First-principles data

PBE predicts that ordered CuAl<sub>0.5</sub>Ga<sub>0.5</sub>O<sub>2</sub> (No. 164) has a CBM effective mass of 0.49 mₑ. PBEsol predicts that HfSn3O8 (Fmm2) (at 3 GPa) has a cell volume per atom of 28.3 Å³ per atom.